First-principles data

Compound, System, Functional, Remark, Quadrupole coupling eQVzz/h of ⁹⁹Tc [MHz], Field-gradient asymmetry η
monoclinic HfO2, "Tc on Hf's site, charge +1, spin 1, about C1 symmetry, nucleus: Tc with 7 O at 1.93 to 2.15 Å, part of the defect and with the most spin", hybrid DFT (HSE06), not checked against measurements, -27.0, 0.65